Computed values

## NiPd2CoGe8 in C2
DFT (PBEsol) results
density of states within about 0.4 eV of the Fermi energy: 0.361 states/eV per atom

## Nb4VB6 in Cmmm
DFT (PBEsol) results
density of states within about 0.4 eV of the Fermi energy: 0.333 states/eV per atom